Computed values

## epi-Si0.5Ge0.5 on (001) Si with no strain relaxation, Si atom (bonded to 4 Si at 2.34 to 2.43 Å; 2.3 Å from the defect's centre; 2.0 Å into the Si from the interface) at a Si vacancy (charge -1; spin moment 1 μB; 3.4 Å into the Si from the interface) in a stack
HSE06 ΔSCF results
remark: atoms' shifts narrowly missed their lab check; one small model of the interface; the mean of any spin-split line; atoms move off their sites; the frozen core made Si's shifts 12% too large in test molecules
E_B(Si 2p, with defect) − E_B(Si 2p, same atom without defect): -0.34 eV

## non-crystalline Al2O3 layer over a non-crystalline SiO2 underlayer, Si atom (bonded to 4 O at 1.60 to 1.64 Å; 3.1 Å from the defect's centre; 4.9 Å into the amorphous SiO2 from the interface) at an O vacancy (charge +2; 3.1 Å into the amorphous SiO2 from the interface) in a stack
PBEsol ΔSCF on HSE06 geometries results
remark: atoms' shifts narrowly missed their lab check; one small model of the interface; atoms move off their sites; the frozen core made Si's shifts 12% too large in test molecules; not converged with the cell's size
Si 2p binding energy shift relative to the average inside the defect-free amorphous SiO2: 0.97 eV
Si 2p core-level shift in the initial-state approximation, relative to the average for atoms inside the amorphous SiO2 in the absence of the defect: 1.05 eV

## SiO2 on the polar planes of GaN, Si atom (bonded to 3 O at 1.58 to 1.79 Å and 1 N at 1.74 Å; 1.9 Å from the defect's centre; 1.0 Å into the amorphous SiO2 from the interface at the N face (000-1) of GaN) at an O vacancy (charge +2; 2.7 Å into the amorphous SiO2 from the interface at the N face (000-1) of GaN) in a stack
HSE06 ΔSCF results
remark: atoms' shifts narrowly missed their lab check; one small model of the interface; the frozen core made Si's shifts 12% too large in test molecules
E_B(Si 2p, with defect) − E_B(Si 2p, same atom without defect): 1.73 eV

## ZrSiO4 in I41/amd, La on Zr's site next to interstitial H, charge 0, atom: Si with 4 O at 1.58 to 1.70 Å, 2.2 Å from the defect
PBEsol ΔSCF on r²SCAN geometries results
remark: such values missed their lab check; the frozen core may make Si's shifts 10 to 20% too large
ΔBE(Si 2p) vs. defect-free bulk: 0.41 eV

## Si4O5N2 film on the Si(001) substrate, Si atom (bonded to 2 O at 1.63 Å and 2 N at 1.71 to 1.78 Å; bonded to the added O; 4.1 Å into the amorphous Si4O5N2 from the interface) at a Si dangling bond (backed by two N and one O) with added OH (charge 0; 4.2 Å into the amorphous Si4O5N2 from the interface) in a stack
HSE06 ΔSCF results
remark: atoms' shifts narrowly missed their lab check; one small model of the interface; the frozen core made Si's shifts 12% too large in test molecules
E_B(Si 2p, with defect) − E_B(Si 2p, same atom without defect): 0.59 eV

## SiO2-capped Si0.75Ge0.25(110) pseudomorphically strained to silicon, Si atom (bonded to 2 O at 1.60 to 1.62 Å, 1 Cl at 2.03 Å and 1 Si at 2.32 Å; bonded to the added Cl; 1.3 Å into the amorphous SiO2 from the interface) at a Si dangling bond (backed by two O and one Si) with added Cl (charge 0; 1.8 Å into the amorphous SiO2 from the interface) in a stack
r²SCAN ΔSCF on HSE06 geometries results
remark: atoms' shifts narrowly missed their lab check; one small model of the interface; the frozen core made Si's shifts 12% too large in test molecules; includes this model's interface dipole
Si 2p core-level shift (CLS) from the mean binding energy inside the Si0.75Ge0.25 in the absence of the defect: 2.59 eV

## Si3N4 film on the Si(111) substrate, Si atom (bonded to 3 N at 1.76 to 1.87 Å and 1 Si at 2.50 Å; 2.1 Å from the defect's centre; 1.1 Å into the amorphous Si3N4 from the interface) at an N vacancy (charge -1; 1.2 Å into the amorphous Si3N4 from the interface) in a stack
PBEsol ΔSCF on HSE06 geometries results
remark: atoms' shifts narrowly missed their lab check; one small model of the interface; the frozen core made Si's shifts 12% too large in test molecules
E_B(Si 2p, with defect) − E_B(Si 2p, same atom without defect): -1.77 eV
initial-state Si 2p binding energy shift relative to the same atom in the defect-free structure: -1.10 eV
Si 2p chemical shift due to final-state effects, relative to the same atom in the defect-free system: -0.67 eV

## m-HfO2(001) on a-SiO2, Si atom (bonded to 3 O at 1.60 to 1.64 Å and 1 N at 1.85 Å; bonded to the added N; 1.3 Å into the amorphous SiO2 from the interface) at an O vacancy with added N (charge +3; 0.6 Å into the amorphous SiO2 from the interface) in a stack
r²SCAN ΔSCF on HSE06 geometries results
remark: atoms' shifts narrowly missed their lab check; one small model of the interface; includes a wider rearrangement of the stack; atoms move off their sites; the atoms were relaxed in a higher electronic state; a final state kept from drawing electrons into an empty level; the frozen core made Si's shifts 12% too large in test molecules
Si 2p binding energy shift relative to the average inside the defect-free amorphous SiO2: 0.63 eV

## wurtzite AlN in P63mc, S on N's site next to Si on Al's site, charge 0, atom: Si with 3 N at 1.81 to 1.82 Å, 2 Al at 2.41 to 2.42 Å and 1 S at 2.50 Å, part of the defect
HSE06 ΔSCF on r²SCAN geometries results
remark: such values missed their lab check; the frozen core may make Si's shifts 10 to 20% too large
Si 2p core-level binding energy shift relative to substitutional Si on the Al site in charge state +1: -2.40 eV

## HfO2 film on the Si(001) substrate, Si atom (bonded to 1 O at 1.70 Å and 2 Si at 2.41 to 2.43 Å; 3.9 Å from the defect's centre; 0.3 Å into the Si from the interface) at an O vacancy with added H (charge +1; 1.7 Å into the amorphous HfO2 from the interface) in a stack
r²SCAN ΔSCF on HSE06 geometries results
remark: atoms' shifts narrowly missed their lab check; one small model of the interface; atoms move off their sites; the passivant doesn't stay bonded at the defect; the frozen core made Si's shifts 12% too large in test molecules
E_B(Si 2p, with defect) − E_B(Si 2p, same atom without defect): -0.61 eV

## SiO2 on the polar faces of 4H-SiC, Si atom (bonded to 1 H at 1.44 Å and 3 O at 1.61 to 1.64 Å; bonded to the added H; 2.6 Å into the amorphous SiO2 from the interface at the Si face (0001) of 4H-SiC) at an O vacancy with added 2 H (charge 0; 1.0 Å into the amorphous SiO2 from the interface at the Si face (0001) of 4H-SiC) in a stack
r²SCAN ΔSCF on HSE06 geometries results
remark: atoms' shifts narrowly missed their lab check; one small model of the interface; the frozen core made Si's shifts 12% too large in test molecules
E_B(Si 2p, with defect) − E_B(Si 2p, same atom without defect): -0.86 eV

## HfO2/SiO2 on Si0.75Ge0.25(001) pseudomorphically strained to Si, Si atom (bonded to 1 F at 1.68 Å, 1 O at 1.69 Å, 2 Si at 2.47 to 2.61 Å and 1 Ge at 2.47 Å; bonded to the added F; 0.1 Å into the amorphous SiO2 from the Si0.75Ge0.25/SiO2 interface at the channel's upper face) at an O vacancy with added F (charge -1; 0.6 Å into the amorphous SiO2 from the Si0.75Ge0.25/SiO2 interface at the channel's upper face) in a stack
PBEsol ΔSCF on HSE06 geometries results
remark: atoms' shifts narrowly missed their lab check; one small model of the interface; the alloy is an ordered stand-in; the frozen core made Si's shifts 12% too large in test molecules
E_B(Si 2p, with defect) − E_B(Si 2p, same atom without defect): -0.55 eV
initial-state Si 2p binding energy shift relative to the same atom in the defect-free structure: -0.38 eV
Si 2p chemical shift due to final-state effects, relative to the same atom in the defect-free system: -0.17 eV

## o-phase Hf0.5Zr0.5O2(100) on an amorphous SiO2 layer, Si atom (bonded to 3 O at 1.53 to 1.56 Å; 2.0 Å from the defect's centre; 5.8 Å into the amorphous SiO2 from the interface) at an O vacancy (charge +2; 5.8 Å into the amorphous SiO2 from the interface) in a stack
HSE06 ΔSCF results
remark: atoms' shifts narrowly missed their lab check; one small model of the interface; the alloy is an ordered stand-in; the frozen core made Si's shifts 12% too large in test molecules
E_B(Si 2p, with defect) − E_B(Si 2p, same atom without defect): 3.06 eV

## Si(001)–SiO2 interface model 3, Si atom (bonded to 2 O at 1.62 to 1.65 Å and 2 Si at 2.31 to 2.32 Å; bonded to the added O; 2.5 Å into the Si from the interface) at a regular Si-Si bond with added O (charge 0; 1.5 Å into the Si from the interface) in a stack
r²SCAN ΔSCF on HSE06 geometries results
remark: atoms' shifts narrowly missed their lab check; one small model of the interface; the frozen core made Si's shifts 12% too large in test molecules
E_B(Si 2p, with defect) − E_B(Si 2p, same atom without defect): 0.98 eV

## a-SiO2/a-InGaZnO4 stack (model 2), Si atom (bonded to 3 O at 1.58 Å and 1 H at 1.61 Å; bonded to the added H; 5.1 Å into the amorphous SiO2 from the interface) at an O vacancy with added H (charge +1; 5.7 Å into the amorphous SiO2 from the interface) in a stack
PBEsol ΔSCF on HSE06 geometries results
remark: atoms' shifts narrowly missed their lab check; one small model of the interface; a final state kept from drawing electrons into an empty level; the frozen core made Si's shifts 12% too large in test molecules
Si 2p binding energy shift relative to the average inside the defect-free amorphous SiO2: 1.35 eV
Si 2p core-level shift in the initial-state approximation, relative to the average for atoms inside the amorphous SiO2 in the absence of the defect: 1.67 eV
Si 2p binding energy shift arising from final-state effects, relative to the average line inside the amorphous SiO2 in the absence of the defect: -0.32 eV

## Al2O3 film on the Si(001) substrate, Si atom (bonded to 4 Si at 2.35 to 2.37 Å; 4.1 Å from the defect's centre; 8.6 Å into the Si from the interface) at interstitial H (charge +1; 7.8 Å into the Si from the interface) in a stack
HSE06 ΔSCF results
remark: atoms' shifts narrowly missed their lab check; one small model of the interface; the frozen core made Si's shifts 12% too large in test molecules
Si 2p CLS vs. the average BE inside defect-free Si: 0.42 eV

## non-crystalline SiO2 on top of a single MoS2 monolayer, Si atom (bonded to 4 O at 1.55 to 1.66 Å; 1.6 Å from the defect's centre; 2.4 Å into the amorphous SiO2 from the interface) at an O dangling bond (backed by one Si) (charge -1; 1.5 Å into the amorphous SiO2 from the interface) in a stack
HSE06 ΔSCF on HSE06+D3(BJ) geometries results
remark: atoms' shifts narrowly missed their lab check; one small model of the interface; the frozen core made Si's shifts 12% too large in test molecules
E_B(Si 2p, with defect) − E_B(Si 2p, same atom without defect): -2.24 eV

## HfO2/SiO2 bilayer on (001) silicon, added Si atom (bonded to 4 O at 1.61 to 1.66 Å; 1.9 Å into the amorphous HfO2 from the SiO2/HfO2 interface nearest the channel's lower face) at Si on Hf's site (charge 0; 1.9 Å into the amorphous HfO2 from the SiO2/HfO2 interface nearest the channel's lower face) in a stack
PBEsol ΔSCF on HSE06 geometries results
remark: atoms' shifts narrowly missed their lab check; one small model of the interface; includes a wider rearrangement of the stack; a final state kept from drawing electrons into an empty level; the frozen core made Si's shifts 12% too large in test molecules; includes this model's interface dipole
Si 2p CLS vs. the average BE inside defect-free Si: 3.23 eV
initial-state contribution to the Si 2p core-level shift relative to the mean line position inside the defect-free Si: 1.48 eV
final-state shift ΔE_FS(Si 2p) from the mean line inside defect-free Si: 1.75 eV

## CuAu-type InGaAs2, Zn–Si complex (Zn_Ga–Si_Ga), In and Ga in alternate (001) planes (the real alloy is mostly random), charge 0, atom: Si with 4 As at 2.37 to 2.41 Å, part of the defect
r²SCAN ΔSCF results
remark: such values missed their lab check; one k-point can split like atoms by about 0.3 eV; the frozen core may make Si's shifts 10 to 20% too large
Si 2p core-level binding energy shift relative to substitutional Si on the Ga site in charge state +1: -0.26 eV
initial-state contribution to the Si 2p core-level shift relative to substitutional Si on the Ga site in charge state +1: -0.27 eV
final-state contribution to the Si 2p core-level shift relative to Si on the Ga site in charge state +1: 0.01 eV

## amorphous SiO2 film with TiN(001) top and bottom electrodes and 1.7 × 10¹⁴ cm⁻² of extra oxygen, Si atom (bonded to 3 O at 1.66 to 1.74 Å and 1 Ti at 2.78 Å; 1.2 Å from the defect's centre; 2.6 Å into the amorphous SiO2 from the electrode's outer plane) at an O vacancy (1.9 Å into the amorphous SiO2 from the electrode's outer plane) in a stack
LAK ΔSCF on r²SCAN geometries results
remark: atoms' shifts narrowly missed their lab check; one small model of the interface; the shift's zero is unsure by a few tenths of an eV; the frozen core made Si's shifts 12% too large in test molecules
ΔE_B(Si 2p) relative to the mean E_B 3 to 5.5 Å from the metal in amorphous SiO2 without the defect: -2.24 eV

## Hf0.5Zr0.5O2/SiO2 bilayer on (001) silicon, Si atom (bonded to 4 O at 1.60 to 1.68 Å; 4.1 Å from the defect's centre; 0.9 Å into the amorphous SiO2 from the SiO2/Hf0.5Zr0.5O2 interface nearest the channel's lower face) at interstitial H (charge +1; 1.2 Å into the amorphous SiO2 from the SiO2/Hf0.5Zr0.5O2 interface nearest the channel's lower face) in a stack
r²SCAN ΔSCF on HSE06 geometries results
remark: atoms' shifts narrowly missed their lab check; one small model of the interface; a final state kept from drawing electrons into an empty level; the frozen core made Si's shifts 12% too large in test molecules
E_B(Si 2p, with defect) − E_B(Si 2p, same atom without defect): 0.26 eV

## 4H-SiC in P63mc, interstitial Co, 4H polytype, charge -1, atom: Si with 4 C at 1.88 to 1.95 Å and 1 Co at 2.22 Å, 2.2 Å from the defect
r²SCAN ΔSCF results
remark: such values missed their lab check; the frozen core may make Si's shifts 10 to 20% too large
Si 2p XPS chemical shift vs. the equivalent site in the defect-free crystal: -0.55 eV
Si 2p core-level binding energy shift relative to the average over Si sites in the perfect crystal: -0.53 eV
Si 2p initial-state CLS vs. the equivalent site in defect-free bulk: -0.42 eV
ΔE_B(Si 2p) due to final-state effects (vs. the same site in the pristine host): -0.13 eV